Computed values

A two-dimensional structure of antimony tritelluride was studied in r²SCAN, where its ionisation energy equals 4.87 eV. A two-dimensional structure of HfNbSe$_{2}$Te$_{2}$ was studied in GGA-PBEsol (remark: doubtful), where its workfunction equals 4.85 eV. Within MS2, HfNbCN (P4/mmm) is found to have an enthalpy of formation of -1.07 eV atom⁻¹. Within rev-vdW-DF2, CaSnCl$_{4}$ (P4/nmm) (P = 2 GPa) is found to have a m$_{e}$* of 0.56 m₀.